Computed values

- ordered Zr2Ge0.5Si0.5 (space group P4/mcc): r²SCAN+SOC density of states within about 0.4 eV of the Fermi energy 0.518 states/eV per atom
- CuHfSc (space group P4/nmm), (100) surface plane, slab thickness = 4.7 Å: N12 calculated band gap Eg 0.00 eV
- In2Zn4Zr3 (space group C2/m), (001) surface plane, slab thickness = 14.7 Å: HSE06 density of states within about 0.2 eV of the Fermi energy 0.334 states/eV per atom
- Sn3TiS6Se2 (space group P3m1), Li_i^{×}, relative to the pure elements, supercell of 36 atoms: rVV10 (remark: doubtful) ΔEf -2.10 eV